Simulation summary

[DFT-HSE06] rhombohedral GaAl(BO3)2 (R32): magnetization M = 0.00 μ_B/atom
[DFT-r2SCAN] trigonal Fe5Ge2Te2 (P-3m1) (remark: the magnetic order is undecided): largest atomic magnetic moment = 2.87 μB, magnetization = 0.84 T, magnitude of the spin polarisation P at the Fermi energy = 14 %, FM stabilisation energy against the most favourable competing order = 1 meV per magnetic atom
[DFT-r2SCAN] monoclinic Sr2CoSbO6 (P2_1/c): formation energy from the elements = -2.23 eV/atom
[DFT-r2SCAN] hexagonal K3Ta3O6(BO3)2 (P-62m): theoretical direct band gap = 3.33 eV; vs measured: band gap 4.0 eV (tungsten bronze)